Computed values

| formula | case | method | remark | result |
|---|---|---|---|---|
| gas-phase dissociative ionization e⁻ + EtSH → CH3CHSH + H⁺ + 2 e⁻ | parent molecule: ethanethiol | r²SCAN-D4//ωB97X-D3(BJ) | not checked against measurements | thermochemical threshold at 0 K 17.32 eV |
| added molybdenum atom in borosilicate glass with B:Si = 4:15 | Fermi level at mid-gap | r²SCAN+rVV10 on r²SCAN geometries | not checked against measurements; the glass is a bond-switching model | minimum-energy charge state q 1 e |
| melt-quenched amorphous InGaZnO4 (quench rate 3 K/ps) | O atom (bonded to 1 In, 1 Ga and 1 Zn; 2.41 Å from the defect) at an O vacancy holding two H (charge 0; as two H on metals; the missing O was bonded to 1 In, 1 Ga and 2 Zn; nearest metals Ga at 1.9 Å, Zn at 2.2 Å, In at 2.4 Å, Zn at 2.5 Å and Ga at 3.5 Å) | r²SCAN | such values missed their lab check; a learned potential made the glass | ¹⁷O quadrupole coupling constant (C_Q) 5.56 MHz; quadrupolar asymmetry parameter η_Q 0.38 |
| gas-phase silylation InCp + SiH4 → In(SiH3) + CpH | - | transition-state theory with Eckart tunneling on r²SCAN-D4//ωB97X-D3(BJ) | not checked against measurements | log10 rate constant (cm3 molecule-1 s-1, 100 °C, high-P limit) -36.5; log10 rate constant (cm3 molecule-1 s-1, 200 °C, high-P limit) -31.4; log10 rate constant (cm3 molecule-1 s-1, 300 °C, high-P limit) -28.0; log10 rate constant (cm3 molecule-1 s-1, 400 °C, high-P limit) -25.5 |
| Ge(001)-(2×1) with all other surface sites capped by H | reaction SbH3(g) → SbH2* + H* (dissociative adsorption) at the two atoms of one dimer (bare Ge and bare Ge), 2.56 nm² cell | HSE06-D3(BJ)//r²SCAN+rVV10 with a ωB97M-V cluster correction | not checked against measurements | adsorption energy prior to reaction, negative for binding -0.86 eV; reaction energy relative to the separated reactants -2.23 eV |
| the third intermediate in the aqueous cleavage of the Ti-N bond of Ti(OH)3-NH2 (a cluster model of the oxidised surface of a nitride of Ti) by H2O2 (keeping its O-O bond) | 3 further explicit waters, etchant at 1 mol/L, a path on which the metal first binds the new group; at this point: with the bond whole and a new group other than water on the metal | B3LYP-D4/C-PCM | - | Ti–N distance to the leaving group 2.211 Å |
| amorphous SiO2 with 4.1 OH per nm² | reaction O-H* + HfI4 → O-HfI3* + HI at a full inhibitor layer of (dimethylamino)trimethylsilane (bound by SiMe3(NMe2) + H* → SiC3H9* + C2H7N; 2.8 per nm²), less one molecule per cell,, 1.45 nm² cell, gas at 10 Pa | transition-state theory on optB88-vdW//r²SCAN+rVV10 | not checked against measurements; one patch of a glass that a learned potential made; the slab has a lower form; with estimated vibrations | log10 of the net rate per site in s⁻¹ at 150 °C, for this reaction in the absence of competing ones 1.7; log10 of the net rate per site in s⁻¹ at 250 °C, for this reaction in the absence of competing ones 1.1; log10 of the net rate per site in s⁻¹ at 350 °C, for this reaction in the absence of competing ones 0.7 |
| gaseous Se(OtBu) | name: (tert-butoxo)selenium | ωB97M-V//ωB97X-D3(BJ) | not checked against measurements | adiabatic ionization energy 8.22 eV |
| β-Si3N4(0001) with 6.0 NH2 and 6.0 NH per nm² | reaction N-H* + SiHCl3 → N-SiHCl2* + HCl (first ligand exchange), 1.50 nm² cell | rev-vdW-DF2//r²SCAN+rVV10 | r2SCAN+rVV10 missed its lab check on barriers; a lower path may exist | transition-state energy relative to the separated reactants -0.20 eV; activation energy of the reverse reaction starting from the adsorbed products 0.46 eV |
| otherwise clean Si0.25Ge0.75(001)-(2×1) coherently strained to Si (−3.0% strain) | reaction Cl* + H* → HCl(g) (recombinative desorption) at the two atoms of one dimer (Si-Cl and Si-H), 2.36 nm² cell | RPBE//r²SCAN+rVV10 | r2SCAN+rVV10 missed its lab check on barriers; one random arrangement of the alloy; the saddle may be that of another motion | E_act 2.23 eV; E_a,rev (from an intermediate) 1.12 eV; overall barrier height, largest energy difference between any state and a later, higher one, counting desorption 2.23 eV |
| first transition state in the aqueous oxidation of the Si-H bond of Si(BH3⁻)(SiH3)(OH)-H (a cluster model of silicon with boron) by HO2⁻ | 3 further explicit waters, etchant at 1 mol/L, multistep oxidation; at this point: Si-O forms | B3LYP-D4/C-PCM | continuum solvation is poor at so high a charge | Si–H distance to the leaving group 1.496 Å; imaginary frequency magnitude 34 cm-1; Si-O distance (forming bond) 2.282 Å; entering group–reaction centre–leaving group angle 74 ° |
| a-In–Ga–Zn–O with cation ratio In:Ga:Zn = 2:2:1 | Ga atom (with a share of the trapped electrons; neighbours O at 1.87, 1.89 and 1.94 Å; nearest metal In at 2.65 Å; 4.68 Å from the defect) at interstitial H (charge -1; as a hydroxyl; nearest metals Ga at 2.3 Å, In at 2.5 Å, In at 2.7 Å, In at 2.9 Å and Zn at 3.2 Å) | r²SCAN | a learned potential made the glass; metals trap two of the electrons, and in HSE06 such forms are almost never as stable as charge +1 | Δn_s in the atomic sphere relative to the same atom without the defect 0.09 |
| clean Ru(0001) surface | tricarbonyl(trimethylenemethane)ruthenium adsorbed on a full inhibitor layer of aniline (bound by aniline → C6H6N* + ½ H2; 1.9 per nm²), less one molecule per cell,, 1.57 nm² cell, gas at 10 Pa | transition-state theory on r²SCAN+rVV10 | not checked against measurements; with estimated vibrations | log10(θ) at adsorption-desorption equilibrium for the intact molecule, 250 °C, reactions ignored 0.0 |
| silicon-substituted P21/c ZrO2 (6.25% of cation sites) with the dopants filling adjacent cation planes in turn, the planes stacked along the polar phase's b axis | stress-free, Zr30Si2O64 cell | PBEsol | not checked against measurements; the monoclinic phase is strongly distorted | calculated E_g (counting any defect levels) 3.71 eV |
| the gas-phase reaction In(vinyl)3 → In(vinyl)2 + vinyl | - | ωB97M(2)//PBE0-D3(BJ) | not checked against measurements | bond dissociation enthalpy (BDE) at 298 K 309.3 kJ mol⁻¹ |
| surface reaction CH(ads) + O(ads) → OH(ads) + C(ads) on Ir(211) | - | harmonic transition-state theory on RPBE//rev-vdW-DF2 | - | log10(k_f/s⁻¹) at 200 °C, per site at unit coverages -2.4; log10(k_f/s⁻¹) at 300 °C, per site at unit coverages 0.3; log10(k_f/s⁻¹) at 400 °C, per site at unit coverages 2.1; lg(k_rev/s⁻¹) at 300 °C, site-normalised, unit coverages 3.7 |